TASK gives missing O atom near the interface of amorphous SiO2 with amorphous InGaZnO4 (in the amorphous InGaZnO4, 1.2 Å away from interface 2) (remark: one site in one model; a metastable level in HSE06; the glass itself may hold the carrier; an unsure charge correction; the same calculation in HSE06 missed its lab check) a defect level (0/-1) above EV of a-InGaZnO4 of 2.33 eV and a defect level (-1/-2) above EV of a-InGaZnO4 of 1.77 eV.
HSE06 hybrid DFT predicts that missing O atom near the interface of amorphous Al2O3 with amorphous InGaZnO4 (in the amorphous Al2O3, 2.0 Å away from interface 2) (remark: one site in one model; one charge is only metastable; this method missed its lab check) has a defect level (+1/0) above EV of a-InGaZnO4 of 2.88 eV.